First-principles data

Crystal  Method  Remark  Valence-band edge of the film above that of the substrate [eV]  Conduction-band edge of the film above that of the substrate [eV]  experiment
rhombohedral AgInO2(01-12) on a tetragonal CaO2(001) substrate  r2SCAN+rVV10 with HSE06 band edges  -  1.13  -2.37  -
trigonal MgBe2N2(0001) on a tetragonal CuGaSe2(103) substrate  r2SCAN+rVV10 with HSE06 band edges  -  0.146  4.21  -
F-43m GaP(110) on Pnnm RuSb2(110), fit 2  r2SCAN+rVV10 with HSE06 band edges  -  -0.296  1.40  -
rhombohedral Al2O3(01-12) on a rhombohedral Ga2O3(10-11) substrate, lattice match 3  r2SCAN+rVV10 with HSE06 band edges  -  0.516  4.08  the interface of Al2O3 with Ga2O3: valence band offset 0.5 eV (Ga2O3's edge is the higher, single crystal, gamma-Al2O3 by PLD, XPS Kraut method); the interface of Ga2O3 with Al2O3: conduction band offset 3.16 eV (Al2O3's edge is the higher, film, sputtered Al2O3, type II, XPS and REELS gaps)
cubic TbN(100) on a cubic Si(100) substrate  r2SCAN+rVV10 with HSE06 band edges  4f levels left out  -0.520  -0.907  -
orthorhombic PtF4(010) on a cubic BaS(100) substrate  r2SCAN+rVV10 with HSE06 band edges  -  -1.55  -1.31  -
trigonal La2O3(0001) on a rhombohedral KErTe2(0001) substrate  r2SCAN+rVV10 with HSE06 band edges  4f levels left out  -4.69  -1.07  -
R-3m CuAlO2(01-12) on P63/mmc MoTe2(0001)  r2SCAN+rVV10 with HSE06 band edges  -  -0.322  1.97  -
tetragonal K2HgO2(110) on a TiO2(101) [P4_2/mnm] substrate, lattice match 2  r2SCAN+rVV10 with HSE06 band edges  -  0.0271  -0.0607  -
Fm-3m KF(100) on R-3 MnTiO3(0001)  r2SCAN+rVV10 with HSE06 band edges  -  -3.91  1.13  -
rhombohedral Bi2Te2Se(0001) on a cubic GaSb(111)A substrate  r2SCAN+rVV10 with HSE06 band edges  -  -1.12  -1.44  -
GaSe(0001) [P6_3/mmc] on a tetragonal ZnCN2(110) substrate  r2SCAN+rVV10 with HSE06 band edges  -  1.62  -1.51  -
cubic CdTe(110) on a cubic AlAs(110) substrate  r2SCAN+rVV10 with HSE06 band edges  -  0.171  -0.518  -
Amm2 BaTiO3(100) on I-42m Cu2CdGeTe4(001)  r2SCAN+rVV10 with HSE06 band edges  -  -2.95  0.0439  -
orthorhombic CaZrO3(010) on a cubic GaAs(100) substrate, lattice match 2  r2SCAN+rVV10 with HSE06 band edges  -  -3.19  1.13  -
cubic GaAs(110) on a rhombohedral AlF3(10-14) substrate  r2SCAN+rVV10 with HSE06 band edges  -  7.30  -2.14  -
trigonal MgCl2(0001) on a tetragonal LaOF(101) substrate  r2SCAN+rVV10 with HSE06 band edges  -  -2.43  -1.82  -
tetragonal InGaAs2(100) [zincblende (110)] on an orthorhombic AgCu2PS4(110) substrate  r2SCAN+rVV10 with HSE06 band edges  -  0.539  -1.40  -
hexagonal GaN(10-10) on a tetragonal HfO2(101) substrate, lattice match 2  r2SCAN+rVV10 with HSE06 band edges  -  1.93  -1.18  the interface of GaN with HfO2: valence band offset 0.3 eV (in size), conduction band offset 1 eV (HfO2's edge is the higher, plasma-enhanced ALD film, in situ XPS/UPS)
tetragonal Si3Ge(110) [diamond structure (100)] on an orthorhombic SrBi2Ta2O9(100) substrate  r2SCAN+rVV10 with HSE06 band edges  -  2.91  0.00350  -
tetragonal SrTiN2(001) on a cubic Ge(100) substrate  r2SCAN+rVV10 with HSE06 band edges  -  -2.06  -0.812  -
monoclinic AlGa3N4(010) [wurtzite (11-20)] on a cubic Cu3VS4(100) substrate  r2SCAN+rVV10 with HSE06 band edges  -  -0.115  1.62  -
rhombohedral NaScO2(0001) on a hexagonal MoS2(0001) substrate  r2SCAN+rVV10 with HSE06 band edges  -  0.416  4.76  -
orthorhombic Ba2ZnSb2(110) on a tetragonal CuInSe2(101) substrate  r2SCAN+rVV10 with HSE06 band edges  -  0.198  0.0712  -
orthorhombic YScO3(100) on a cubic NaCl(110) substrate  r2SCAN+rVV10 with HSE06 band edges  -  1.44  1.06  -
tetragonal CaGeN2(110) on a rhombohedral Al2O3(11-23) substrate  r2SCAN+rVV10 with HSE06 band edges  -  1.85  -2.34  -
P4/nmm SrTiN2(001) on F-43m ZnTe(100)  r2SCAN+rVV10 with HSE06 band edges  -  -0.342  -0.459  -
cubic BaO(100) on a monoclinic ZrS3(001) substrate  r2SCAN+rVV10 with HSE06 band edges  -  1.09  2.35  -
R-3m Bi2Te3(0001) on Pnma Sb2S3(100)  r2SCAN+rVV10 with HSE06 band edges  -  0.280  -1.24  -
tetragonal SnO(001) on a trigonal MgBr2(0001) substrate  r2SCAN+rVV10 with HSE06 band edges  -  3.68  -1.54  -
rhombohedral ZnGeO3(0001) on a rhombohedral Sb2Te2Se(0001) substrate  r2SCAN+rVV10 with HSE06 band edges  -  -1.95  2.31  -
orthorhombic AlInN2(010) [wurtzite (10-10)] on a cubic GaP(100) substrate, lattice match 2  r2SCAN+rVV10 with HSE06 band edges  -  -0.994  -0.692  -